{"compound": "h-BN", "space_group": "P63/mmc", "system": "C on B's site next to a vacancy of N, at the measured lattice, charge +1, spin 1/2, about C2v symmetry, nucleus: B with 3 N at 1.44 to 1.45 Å, 5.16 Å from the atom with the most spin, mean of 2 alike", "method": "HSE06 hybrid DFT", "nuclear quadrupole coupling constant of ¹¹B [MHz]": 3.73, "EFG asymmetry parameter η": 0.09, "atomic spin population (Voronoi partitioning) [electrons]": 0.006, "local s-channel spin population (PAW-sphere projection) [electrons]": 0.002, "PAW-sphere p spin population of the atom [electrons]": 0.005}